| Crystal | Space group | Case | Theory | Remark | Result |
|---|---|---|---|---|---|
| amorphous oxide with a metal composition of In:Ga:Zn = 5:1:6 | - | O atom (bonded to 1 In and 3 Zn; 3.04 Å from the defect) at interstitial H (charge -1; as a hydroxyl; nearest metals Zn at 2.4 Å, Zn at 2.5 Å, Zn at 2.5 Å, Ga at 2.7 Å and In at 2.8 Å) | r²SCAN | not checked against measurements; a learned potential made the glass; it may ionize in a larger cell; metals trap two of the electrons, and in HSE06 such forms are almost never as stable as charge +1; includes a lasting rearrangement of the glass; without the cell's charged background, about 0.2 eV higher per unit of positive charge; with the core hole its sign may differ | initial-state O 1s core-level shift (CLS) from the mean O binding energy in the defect-free film -0.04 eV; initial-state O 1s core-level shift (CLS) from the same atom's binding energy in the pristine structure -0.47 eV |
| P42/nmc tetragonal modification of HfO2 | - | ε_xx = ε_yy = 0% referred to the polar phase's (111) plane, this phase's own lowest-energy orientation | GGA-PBEsol | the same calculation in r2SCAN+rVV10 missed its lab check | ΔE vs. polar Pca21 film 75.9 meV per formula unit |
| two-atom system of uncharged Nb and Hg in free space | - | lowest-energy state found, with respect to the isolated atoms | scalar-relativistic MP2 | not checked against measurements | V(r = 1.4 Å) 49.36 eV; V(r = 1.5 Å) 33.13 eV; V(r = 1.6 Å) 22.24 eV; V(r = 1.8 Å) 9.879 eV; V(r = 2 Å) 4.093 eV; V(r = 2.2 Å) 1.409 eV |
| amorphous Nb2O5 | - | reaction Nb-O + H2O → Nb-OH + H-O of one molecule with one Nb-O bond, at one 2.05 Å bond picked as typical, with the attacked Nb bonded to 7 O, and the leaving O to 2 Nb at an angle of 110° to the bond | PBE0-D3(BJ) on r2SCAN+rVV10 geometries | not checked against measurements; a learned potential made the glass; other bonds change too; the search is unsure in glasses with a metal | relative energy ΔE of the reactant complex (free gas + empty glass = 0) -0.77 eV |
| bare Ir(111) | - | C atom (bonded to H, N and C, and to Ir of the surface; one of 2 alike) of intact adsorbed pyridine, coverage 0.98 per nm² | r2SCAN ΔSCF on r2SCAN+rVV10 geometries | not checked against measurements | core-level C 1s binding-energy shift (relative to C bonded to H, N and C in gaseous pyridine, after adding the adsorbate-free surface's work function) -0.93 eV; initial-state part of the C 1s shift (relative to C bonded to H, N and C in gaseous pyridine, after adding the adsorbate-free surface's work function) 2.04 eV; final-state (screening) part of the C 1s shift (relative to C bonded to H, N and C in gaseous pyridine, after adding the adsorbate-free surface's work function) -2.97 eV |
| HfZrO4 | Pc | Si on Hf's site next to interstitial O, polar orthorhombic phase, Hf and Zr in alternate (001) planes, charge 0, C1 symmetry | HSE06 at r2SCAN's lattice | the structure may be metastable in r2SCAN | d(O–O) at the defect 1.405 Å; mean Si–O distance (defect Si to 3 O neighbours) 1.771 Å |
| gaseous AlCl2(hfac) | - | name: dichloro(hexafluoroacetylacetonato)aluminium | ωB97M-V//ωB97X-D3(BJ) | - | proportion of C 2p character in the vertically ionised molecular orbital 50 %; proportion of O 2p character in the vertically ionised molecular orbital 34 %; proportion of Cl 3p character in the vertically ionised molecular orbital 12 %; root-mean-square radius of the orbital emptied on vertical ionisation 2.0 Å |
| complex of added hydrogen and a trivalent carbon center (back-bonded to three Si) near the interface in SiO2-covered 4H-SiC(11-20) | - | interface 1, depth 0.9 Å on the 4H-SiC side | HSE | one site in one model; a lower structure may be missing; this method missed its lab check | binding energy with respect to atomic H (positive = exothermic binding), q = 0 → 0 4.47 eV; E_b(H) (free-atom reference, E_F = E_V of 4H-SiC, positive if bound) 4.47 eV; H removal energy referenced to the free atom at E_F = (E_c + E_v)/2 of 4H-SiC (positive if bound) 4.47 eV; H binding energy E_b (free-atom reference, positive if bound, E_F at the 4H-SiC CBM) 3.21 eV |
| interstitial F at the coincidence interface of Al-terminated θ-CuAl2(001) with O-terminated α-quartz SiO2(0001) | - | solute coverage 1 atom per 1.08 nm², 3:5 coincidence cell, 15° rotation, SiO2 strained 3.5% and -0.4% | RPBE | the same calculation in r2SCAN missed its lab check; an idealized interface, with no sites tried inside the SiO2; the partner has distorted; the conductor would break within itself first; the fracture surfaces are metastable; the bare oxygen-rich face may have a lower form | Rice-Wang change in work of separation per solute atom, solute on the CuAl2 fracture surface (negative if embrittling) 0.36 eV |
| model native CuO_x surface (Cu2O(100), 5.6 bridge-bonded OH per nm²) relative to an amorphous SiO2 surface (4.1 OH per nm²) | - | initial uptake of HfCl4 after the inhibitor trimethoxy(propyl)silane (100 Pa; a full layer wherever it stays), under 10 Pa of precursor | transition-state theory on rev-vdW-DF2//r2SCAN+rVV10 (no better than guessing on published processes) | this method missed its lab check on sticking probabilities; first steps on ideal surfaces, not a film's selectivity; one patch of a glass that a learned potential made; the slab has a lower form; this approach missed its lab check on selectivity | log₁₀ of the uptake-rate ratio of oxidized Cu to SiO2 at 150 °C 0.0; log₁₀ of the uptake-rate ratio of oxidized Cu to SiO2 at 250 °C 0.3; log₁₀ of the uptake-rate ratio of oxidized Cu to SiO2 at 350 °C 0.7 |
| amorphous oxide with a metal composition of In:Ga:Zn = 1:3:6 | - | Zn atom (neighbours O at 1.91, 1.92, 2.06 and 2.29 Å; nearest metal Ga at 2.95 Å; 4.7 Å from the defect) at an O vacancy (charge +1; the missing O was bonded to 1 Ga and 3 Zn; nearest metals Ga at 1.8 Å, Zn at 1.9 Å, Zn at 2.3 Å, Zn at 2.7 Å and Zn at 3.0 Å) | r²SCAN | not checked against measurements; a learned potential made the glass; the isotropic part lacks core polarization; this form is never the stable one in HSE06 | A_iso(⁶⁷Zn) 15.1 MHz; smallest-magnitude principal component of the zinc-67 hyperfine interaction 14.5 MHz; ⁶⁷Zn hyperfine principal value (intermediate in magnitude) 14.8 MHz; principal ⁶⁷Zn hyperfine coupling constant of largest magnitude 15.9 MHz |
| the gas-phase ion-pair formation e⁻ + B(CH2SiMe3)Cl2 → B(CH2SiMe3)Cl⁺ + Cl⁻ + e⁻ | - | - | r2SCAN-D4//ωB97X-D3(BJ) | not checked against measurements | thermochemical threshold at 0 K 7.66 eV |
| amorphous oxide with a metal composition of In:Ga:Zn = 2:1:1 | - | O atom (of a hydroxyl; neighbours Ga at 1.89 Å (which has 4 O), In at 2.22 Å (6 O); H at 0.966 Å; 0.97 Å from the defect) at interstitial H (charge +1; as a hydroxyl; nearest metals Ga at 2.5 Å, In at 2.7 Å, In at 3.0 Å, In at 3.3 Å and Zn at 3.5 Å) | r2SCAN ΔSCF | a learned potential made the glass; without the cell's charged background, about 0.2 eV higher per unit of positive charge | ΔE_B(O 1s) with respect to the pristine-film O average 2.35 eV |
| α-quartz SiO2 | P3221 | F on O's site | HSE | this method missed its lab check | upper limit of the stable charge-state range 1 e; lower limit of the stable charge states -1 e |
| wurtzite Al0.75Sc0.25N doped with O (6.25% of anion sites), charge-compensated by cation vacancies (2.08% of cation sites) | - | unstressed, disorder represented by a single Al35Sc12N45O3 quasirandom cell | HSE | not checked against measurements | unit-cell dimension a 3.223 Å; lattice constant c 4.999 Å |
| NaCl-type Zn0.67Mg0.33O with Y on 4.17% of cation sites, compensated by 2.08% cation-site vacancies | - | unstressed, disorder represented by a single Zn29Mg16Y2O48 quasirandom cell | GGA-PBEsol | the same calculation in r2SCAN+rVV10 missed its lab check | relative energy (wurtzite phase = 0) 39.3 meV per formula unit |